Simulation summary

Within r2SCAN+rVV10, acetic acid adsorbed on Co(0001), with a full layer of H in fcc hollows (molecular adsorption, coverage 1.19 nm⁻²) is found to have a shortest non-bonded adsorbate O to surface Co distance of 3.36 Å, a maximum adsorption-induced C–H bond length change of 0.006 Å, a maximum adsorption-induced C–O bond length change of 0.004 Å and a maximum adsorption-induced O–H bond length change of 0.002 Å.